At the r2SCAN with HSE06's shift level, SiO<sub>2</sub>-Na<sub>2</sub>O-P<sub>2</sub>O<sub>5</sub>-B<sub>2</sub>O<sub>3</sub> glass (molar ratio 68.4:13.2:10.5:7.9) (remark: a learned potential made the glass) shows a calculated band gap energy by the Tauc method of 6.94 eV and a refractive index n at λ = 633 nm of 1.477.
According to r2SCAN with HSE06's shift, amorphous Sn54Si30In8Mg8 oxide (remark: a learned potential made the glass) has a refractive index n at λ = 633 nm of 1.864.
At the r2SCAN with HSE06's shift level, amorphous As17Sb11Te43Se29 (remark: a learned potential made the glass) shows a refractive index n at λ = 1550 nm of 4.202.
According to r2SCAN with HSE06's shift, SiO<sub>2</sub>-TiO<sub>2</sub>-GeO<sub>2</sub> glass (32 mol% TiO<sub>2</sub> and 26 mol% GeO<sub>2</sub>, balance SiO<sub>2</sub>) (remark: a learned potential made the glass) has a calculated band gap energy by the Tauc method of 4.64 eV and a refractive index n at λ = 633 nm of 1.758.
According to r2SCAN, Y<sub>2</sub>O<sub>3</sub>-Al<sub>2</sub>O<sub>3</sub>-Ta<sub>2</sub>O<sub>5</sub>-BaO glass (molar ratio 25.4:22:22:30.5) (remark: a learned potential made the glass) has a DC dielectric constant of 14.8.
According to a learned potential, SiO<sub>2</sub>-MgO glass (molar ratio 60:40) has a volumetric mass density of 2.514 g cm⁻³, an atom density of 75.44 atoms/nm³ and a coordination number averaged over all cations of 4.279.
At the r2SCAN with HSE06's shift level, ZnO-In<sub>2</sub>O<sub>3</sub>-GeO<sub>2</sub>-Ga<sub>2</sub>O<sub>3</sub> glass (molar ratio 56.8:16:19.8:7.4) (remark: a learned potential made the glass) shows a refractive index n at λ = 633 nm of 2.019.
At the r2SCAN with HSE06's shift level, AlO<sub>0.6</sub>N<sub>0.6</sub> glass (remark: a learned potential made the glass) shows a calculated band gap energy by the Tauc method of 4.04 eV and a refractive index n at λ = 633 nm of 1.897.
According to r2SCAN with HSE06's shift, amorphous Hf61Al27Zr12 oxide (remark: a learned potential made the glass) has a calculated band gap energy by the Tauc method of 5.50 eV and a refractive index n at λ = 633 nm of 2.025.
According to r2SCAN with HSE06's shift, Te<sub>75</sub>Sb<sub>20</sub>Sn<sub>5</sub> glass (remark: a learned potential made the glass) has a refractive index n at λ = 1550 nm of 5.157.
According to r2SCAN, HfO<sub>2</sub>-SiO<sub>2</sub>-Y<sub>2</sub>O<sub>3</sub> glass (molar ratio 84.1:13.3:2.6) (remark: a learned potential made the glass) has a DC dielectric constant of 17.5.
At the r2SCAN level, Al<sub>0.46</sub>Si<sub>0.42</sub>Ca<sub>0.12</sub>O<sub>1.26</sub>N<sub>0.26</sub> glass (remark: a learned potential made the glass) shows a DC dielectric constant of 7.26.